Q: What does AM05 give for ZrWSn2Se4S4 (space group P-1) (remark: doubtful: it includes the strain energy of another functional's geometry)?
A: The E_mix (ref. ZrWSn2S8 and ZrWSn2Se8, both C2/m) is -2.440 meV/atom.

Q: What does HSE06 hybrid DFT give for ZrWSn2Se3S5 (space group P1) (remark: doubtful: the cell and its end members may not have kept one structure)?
A: The E_mix (ref. ZrWSn2S8 and ZrWSn2Se8, both C2/m) is -9.641 meV/atom.